With r²SCAN, we obtain for Pa2AsS [P4/mmm] a shear modulus of 36.4 GPa and a Young's modulus of 99.3 GPa.
Calculations on Y2CuFeO5 [Pmn2_1] with HSE06 yield a calculated band gap of 2.23 eV.
With r2SCAN+U, we obtain for FeOsO4 [P2/c] a bulk modulus of 215 GPa.
Calculations on TaCN3 [P6_3/m] with r2SCAN+rVV10 yield a net moment of 0.00 μB/atom.
Calculations on Fe3Co4 [C2/m] with r²SCAN yield a largest atomic moment of 2.95 μB, a magnetisation of 2.35 T, a size of the spin polarisation at Fermi level of 50 % and a lead of parallel spins over the best other order of 232 meV per magnetic atom.
Calculations on BaHfSeS2 [Pnma] with r2SCAN+rVV10 yield a density of 6.02 g/cm³, an energy above competing phases of 20 meV/atom and a cohesive energy of 5.63 eV/atom.
Calculations on Co3ZrO5 [Cm] with r2SCAN+U yield a largest atomic moment of 2.57 μB, a magnetisation of 0.00 T and a lead of parallel spins over the best other order of -43 meV per magnetic atom.
With r²SCAN, we obtain for the YMn4C4(120) surface [I4/m] a surface energy of 1.84 J/m2.
Calculations on MnPtCu [Pmmm] with r²SCAN yield a net moment of 0.00 μB/atom.
With r2SCAN+rVV10, we obtain for Ba2Hg6Sc3CrRu4O24 [R-3] a largest atomic moment of 2.35 μB, a magnetisation of 0.07 T and a lead of parallel spins over the best other order of -89 meV per magnetic atom.
With r²SCAN, we obtain for the (108) surface of FeIr4Al2B [Amm2] a surface energy of 2.04 J/m2.
With r2SCAN+U, we obtain for CoCrZrO5 [P4/nmm] a density of 4.66 g/cm³ and an energy above competing phases of 264 meV/atom.
Calculations on MgGa2GeMo2O10 [P2/c] with r²SCAN yield a volume of 10.5 Å³/atom.
Calculations on Mg3BeFe8O16 [P6_3mc] with r²SCAN yield an energy of formation of -2.03 eV/atom.
Calculations on Ti2SnSe6 [P-31m] with r2SCAN+rVV10 yield an energy of formation of -0.95 eV/atom.
With PBEsol, we obtain for the (20-21) surface of MnFeB [P63mc] (no spin) a surface energy of 3.43 J/m2.